an N vacancy near the interface of Al2O3 on GaN(0001) (6.2 Å into the GaN from interface 2, the N face, (000-1), of GaN against Al2O3, at a site bonded to 4 Ga) was studied in HSE06 (remark: one site in one model; this method missed its lab check), where its vertical level above valence band of GaN (charge +1 to 0) equals 3.69 eV, its relaxation energy after the vertical transition (charge +1 to 0) equals 0.68 eV, its vertical level above valence band of GaN (charge 0 to +1) equals 2.18 eV, its relaxation energy after the vertical transition (charge 0 to +1) equals 0.83 eV and its mass-weighted displacement ΔQ between the charge states (+1/0) equals 3.3 amu^½ Å.